First-principles data

Within PBEsol, Rh$_{10}$SnPb (Cmmm) (2 + 2 superlattice) is found to have a ΔE$_f$ of -0.04 eV/atom.
Within SevenNet-0 (machine-learned potential), Ti$_4$AlGaO$_2$ (P$\bar{3}$m1) (2 + 2 superlattice) is found to have a ΔE$_f$ of -1.40 eV/atom.
Within r²SCAN, YInAl$_2$ (P4/mmm) (remark: doubtful: it includes the strain energy of another functional's geometry) is found to have a ΔE$_f$ of -0.43 eV/atom.
Within PBEsol, WIr$_4$ (I4/m) is found to have a ΔE$_f$ of -0.19 eV/atom.